cyclo[CCHCHCHCH] adsorbate on the Sc/Si-terminated (010) surface of ScSi (axis setting c < a < b) by r2SCAN+rVV10//rev-vdW-DF2 (remark: the same calculation in rev-vdW-DF2 missed its lab check) → E_form using CH₄ gas and H₂ gas as references 5.50 eV